Simulation summary

crystal, case, functional, remark, result
Mo in place of one W atom 3.1 Å below the Si-terminated tetragonal WSi2(112) surface, -, rev-vdW-DF2, -, h_Mo above the clean-surface top atomic plane -3.14 angstrom; off-center displacement of Mo 0.01 angstrom; d_min(Mo–Si) 2.58 angstrom; Bader charge on Mo 0.14 e; greatest distance moved by a host atom 0.20 angstrom
"GaEt3 adsorbed on Si(111), with one H on each top Si atom", molecularly adsorbed at 0.87 per nm², RPBE-D3//r2SCAN+rVV10, not checked against measurements, adsorbate binding energy Eb (more negative = stronger binding) -0.53 eV